p(2×2)-reconstructed Si(100) slab (initially adsorbate-free, tilted dimers) with H added at a surface density of 10.2 nm⁻², recoil ejection of H from the surface, kick along the outward normal to the H atom, which has 1 H-Si bond to the surface and is outermost, 1.18 nm² cell at 0 K, one trajectory after a recoil of 3.694 eV by r2SCAN molecular dynamics => hydrogen height increase Δh at 2.14 fs 0.53 Å, hydrogen height increase Δh at 4.94 fs 1.05 Å, hydrogen height increase Δh at 9.15 fs 1.56 Å, hydrogen height increase Δh at 15.17 fs 2.06 Å